{"compound": "GaAs (gallium arsenide)", "system": "hydrogen in an interstitial position next to a boron atom occupying a gallium lattice site (H_i–B_Ga), defect charge +1, Cs point symmetry", "method": "RPBE at r²SCAN's lattice", "remark": "the structure may be metastable in r2SCAN", "H-As bond distance at the defect in the 64-site cell with one k-point [angstrom]": 1.552, "⟨d(B–As)⟩ (defect B, 4 neighbors, 64-site cell, 1 k-point) [angstrom]": 2.145}